First-principles data

Ir at the Σ19 (116)[1-10] symmetric tilt grain boundary in bcc Mo, A = 0.61 nm² per solute by RPBE (remark: only its sign in r2SCAN was checked against measurements) -> Rice-Wang ΔW_sep per solute, most favorable free-surface site on either side of the fracture (< 0 embrittling) 0.26 eV
B at the Σ5 (001) twist grain boundary in bcc W, one solute atom per 1.00 nm² by RPBE (remark: only its sign in r2SCAN was checked against measurements) -> Rice-Wang ΔW_sep per solute, most favorable free-surface site on either side of the fracture (< 0 embrittling) 0.34 eV
Ta replacing Si at the Σ5 (310) symmetric tilt boundary about [001] in fluorite-structured CoSi2, A = 0.89 nm² per solute by GGA-PBEsol (remark: not checked against measurements; the fracture surfaces are metastable) -> Rice-Wang ΔW_sep per solute, no solute migration to a better surface site after cleavage (< 0 embrittling) 0.89 eV
Ni at the (21-31) TB in hcp Ru, A = 0.93 nm² per solute by RPBE (remark: only its sign in r2SCAN was checked against measurements) -> Rice-Wang ΔW_sep per solute, most favorable free-surface site on either side of the fracture (< 0 embrittling) -0.35 eV